First-principles data

monoclinic Rb2CaCdBr6 (P2_1/c, #14) | r²SCAN+rVV10 | me* (DOS): 0.46 m_e | CB effective density of states at 300 K: 7.9e+18 per cm³ | energy offset of the second conduction band from the first: 0.29 eV | effective mass of a hole (m*h): 5.4 m_e | valence-band density-of-states effective mass: 11 m_e | Nv at 300 K: 9e+20 per cm³
monoclinic CsTl3Se2 (C2/m, #12) | r²SCAN+rVV10 | me* (DOS): 0.77 m_e | CB effective density of states at 300 K: 1.7e+19 per cm³ | energy offset of the second conduction band from the first: 0.26 eV | effective mass of a hole (m*h): 1.0 m_e | valence-band density-of-states effective mass: 1.9 m_e | Nv at 300 K: 6.4e+19 per cm³
30R-ZnS (R3m) | r²SCAN | me* (DOS): 0.20 m_e | CB effective density of states at 300 K: 2.2e+18 per cm³ | energy offset of the second conduction band from the first: 0.22 eV | effective mass of a hole (m*h): 1.2 m_e | valence-band density-of-states effective mass: 1.9 m_e | Nv at 300 K: 6.7e+19 per cm³ [measured: ZnS (phase not stated): hole mass 0.58 m_e]
orthorhombic NaB13C2 (Imma, #74) | r²SCAN | me* (DOS): 2.7 m_e | CB effective density of states at 300 K: 1.1e+20 per cm³ | energy offset of the second conduction band from the first: 0.08 eV | effective mass of a hole (m*h): 1.2 m_e | valence-band density-of-states effective mass: 1.6 m_e | Nv at 300 K: 5e+19 per cm³